Computed values

Calculations on TaB on Ge(111) with r2SCAN yield a γ_int of 1.66 J/m^2.